Simulation summary

SiC (F-43m), substitutional P on the Si site at the Si core of a Lomer dislocation, Burgers vector 1/2⟨110⟩, line along ⟨110⟩, glide plane (001), core structure: 5/7 ring, one defect per 12.3 Å of line; r²SCAN (remark: the crystal between the cell's cores is strongly sheared); distance from P to its nearest atom (at the core, charge +1) 1.77 Å; Löwdin charge of P (at the core, charge +1) 0.97 e; distance of its best site from the core's centre (charge +1) 2.5 Å; excess Voronoi volume of its best site in the clean core (charge +1) 13.5 %